a-In-Zn-O (cation ratio In:Zn = 5:1), metal with a share of the trapped electrons at an O vacancy (charge 0); r²SCAN (remark: such values missed their lab check, which had only other elements; a learned potential made the glass; most sites may ionize in a larger cell; some sites aren't minima in HSE06; some sites include a lasting rearrangement of the glass); mean absolute ¹¹⁵In NQCC (C_Q) for 33 sites occupied by In 212 MHz; lower end of the range of ¹¹⁵In C_Q magnitudes at 33 indium sites 79 MHz; maximum magnitude of the ¹¹⁵In quadrupolar coupling constant C_Q over 33 In sites 452 MHz; 1σ width of the distribution of indium-115 quadrupolar coupling (C_Q) magnitudes over 33 In sites 81 MHz; mean absolute ¹¹⁵In NQCC (C_Q) for the 9 sites with 3 O in the first coordination shell 248 MHz; mean absolute ¹¹⁵In NQCC (C_Q) for the 17 sites with 4 O in the first coordination shell 191 MHz
In-Ga-Zn oxide (amorphous, 1:3:6 metal atomic ratio), metal with a share of the trapped electrons at an O vacancy holding one H (charge -1; with two electrons trapped on metals); LAK on r2SCAN geometries (remark: such values missed their lab check, which had only other elements; a learned potential made the glass; most sites may ionize in a larger cell; some sites aren't minima in HSE06; some sites include a lasting rearrangement of the glass; most sites are probably less stable than at charge +1); mean absolute ¹¹⁵In NQCC (C_Q) for 8 sites occupied by In 281 MHz; lower end of the range of ¹¹⁵In C_Q magnitudes at 8 indium sites 157 MHz; maximum magnitude of the ¹¹⁵In quadrupolar coupling constant C_Q over 8 In sites 370 MHz; 1σ width of the distribution of indium-115 quadrupolar coupling (C_Q) magnitudes over 8 In sites 78 MHz
amorphous In-Ga-Zn oxide (In:Ga:Zn = 3:1:1), metal with a share of the trapped electrons at an O vacancy holding one H (charge -1; with two electrons trapped on metals); LAK on r2SCAN geometries (remark: such values missed their lab check, which had only other elements; a learned potential made the glass; most sites may ionize in a larger cell; some sites include a lasting rearrangement of the glass; most sites are probably less stable than at charge +1); mean absolute ¹¹⁵In NQCC (C_Q) for 33 sites occupied by In 277 MHz; lower end of the range of ¹¹⁵In C_Q magnitudes at 33 indium sites 60 MHz; maximum magnitude of the ¹¹⁵In quadrupolar coupling constant C_Q over 33 In sites 514 MHz; 1σ width of the distribution of indium-115 quadrupolar coupling (C_Q) magnitudes over 33 In sites 89 MHz; mean absolute ¹¹⁵In NQCC (C_Q) for the 7 sites with 3 O in the first coordination shell 293 MHz; mean absolute ¹¹⁵In NQCC (C_Q) for the 21 sites with 4 O in the first coordination shell 283 MHz
a-In-Ga-O (cation ratio In:Ga = 2:1), nearest metal to an H on metal at an O vacancy holding one H (charge +1); HSE06 on r2SCAN geometries (remark: such values missed their lab check, which had only other elements; a learned potential made the glass; some sites include a lasting rearrangement of the glass); mean absolute ¹¹⁵In NQCC (C_Q) for 10 sites occupied by In 172 MHz; lower end of the range of ¹¹⁵In C_Q magnitudes at 10 indium sites 74 MHz; maximum magnitude of the ¹¹⁵In quadrupolar coupling constant C_Q over 10 In sites 302 MHz; 1σ width of the distribution of indium-115 quadrupolar coupling (C_Q) magnitudes over 10 In sites 85 MHz; average of abs(C_Q) for indium-115 over the 3 sites where it is bound to 4 O and 1 H 260 MHz; average of abs(C_Q) for indium-115 over the 5 sites where it is bound to 5 O and 1 H 110 MHz